Computed values

r²SCAN-D4//ωB97X-D3(BJ) run on gas-phase dissociative ionization e⁻ + ZnMe(CF3) → Zn(CF3)⁺ + CH3 + 2 e⁻ (remark: not checked against measurements) finished: E_th (thermochemical, 0 K) = 11.18 eV
r²SCAN-D4//ωB97X-D3(BJ) run on GaFI + F⁻ channel of DEA to gaseous GaF2I (remark: not checked against measurements) finished: E_th (thermochemical, 0 K) = 1.72 eV
B2GP-PLYP-D3(BJ)//ωB97X-D3(BJ) run on RhFCl + Cl⁻ channel of DEA to gaseous RhFCl2 (remark: not checked against measurements) finished: E_th (thermochemical, 0 K) = -1.50 eV
ωB97M-V//ωB97X-D3(BJ) run on gas-phase dissociative electron attachment e⁻ + SeH(NHMe) → Se(NHMe)⁻ + H (remark: not checked against measurements) finished: E_th (thermochemical, 0 K) = 1.40 eV
CCSD(T)//ωB97X-D3(BJ) run on electron-induced loss of a singly charged bromine cation from gas-phase GaFBr2 leaving neutral GaFBr and 2 free electrons (remark: not checked against measurements) finished: E_th (thermochemical, 0 K) = 15.23 eV
CCSD(T)//ωB97X-D3(BJ) run on gas-phase dissociative electron attachment e⁻ + C2H3F → CHF=CH + H⁻, parent molecule: fluoroethylene (remark: not checked against measurements) finished: E_th (thermochemical, 0 K) = 4.18 eV
ωB97M-V//ωB97X-D3(BJ) run on gas-phase ion-pair formation e⁻ + TeMe(SH) → Te(SH)⁻ + CH3⁺ + e⁻ (remark: not checked against measurements) finished: E_th (thermochemical, 0 K) = 9.91 eV
CCSD(T)//ωB97X-D3(BJ) run on gas-phase electron–CrO2 collision process yielding the CrO⁺ fragment ion, a neutral O atom and 2 free electrons (remark: not checked against measurements; a large triples correction; spin-contaminated) finished: E_th (thermochemical, 0 K) = 13.70 eV
B2GP-PLYP-D3(BJ)//ωB97X-D3(BJ) run on gas-phase ion-pair formation e⁻ + Ir(acac)(CO) → Ir(acac)⁻ + CO⁺ + e⁻, acac: acetylacetonato (remark: not checked against measurements; a ground state's spin is unsure) finished: E_th (thermochemical, 0 K) = 16.65 eV
PBE0-D3(BJ)//ωB97X-D3(BJ) run on the gas-phase ion-pair formation e⁻ + RhCl2(NH2) → RhCl2⁻ + NH2⁺ + e⁻ (remark: not checked against measurements; a ground state's spin is unsure) finished: E_th (thermochemical, 0 K) = 10.00 eV
r²SCAN-D4//ωB97X-D3(BJ) run on gas-phase ion-pair formation e⁻ + GeHEt → GeEt⁺ + H⁻ + e⁻ (remark: not checked against measurements) finished: E_th (thermochemical, 0 K) = 9.05 eV
ωB97M-V//ωB97X-D3(BJ) run on the gas-phase ion-pair formation e⁻ + TiCl4(CO) → TiCl3(CO)⁺ + Cl⁻ + e⁻ (remark: not checked against measurements) finished: E_th (thermochemical, 0 K) = 7.86 eV